Simulation summary

| Crystal | Space group | Theory | Free-carrier plasma frequency ω_p [eV] |
|---|---|---|---|
| tetragonal SrCd2Ge2 | I4/mmm, #139 | r2SCAN, from the optical spectrum | 3.90 |
| tetragonal BaYNi4P4 | P4/mmm, #123 | r2SCAN, from the optical spectrum | 4.02 |